Calculated properties

Calculations on SF4 adsorbed on bare Rh(111) (coverage 1.01 per nm², intact) with r2SCAN+rVV10 yield a shortest bond from adsorbate S to surface Rh of 2.32 Å, a shortest bond from adsorbate F to surface Rh of 2.23 Å and a largest change in S-F bond length on adsorption of 0.127 Å.